r2SCAN run on V_O + 2 H near the a-Al2O3/a-In3GaZn2O8 interface, 0.4 angstroms inside the Al2O3 (amorphous) from interface 2 (remark: one site in one model; a nearby site is lower; a lower state of another sort isn't counted; includes a wider rearrangement of the stack; a lower structure may be missing; not checked against measurements) finished: interstitial-H binding energy (positive if bound) relative to 2 separate H_i 5.8 Å into amorphous Al2O3, Fermi energy at the a-In3GaZn2O8 CBM = -0.48 eV